Formula, Symmetry, Functional, Work function φ [eV]
(11-22) Bi₂InRh₃ surface, P6₃/mcm, r2SCAN+rVV10, 4.29